Simulation summary

compound & space group & system & method & result \\
\hline
cubic Pb$_{2}$HfCaO$_{6}$ & No. 216 & - & HSE & calculated smallest valence-to-conduction band gap at the same k-point 4.276 eV; median energy of optical transitions 8.302 eV \\
monoclinic InBi$_{2}$O$_{4}$F & No. 12 & +0.8% biaxial strain in the (001) plane & r²SCAN & length of lattice vector a 10.72 angstrom; cell parameter along the b axis 3.454 angstrom; lattice constant c 6.790 angstrom; mass per unit volume 8.988 g/cc; ⟨d$_{NN}$⟩ 2.276 angstrom; distance from oxygen to the closest atom in its first coordination shell 2.199 angstrom \\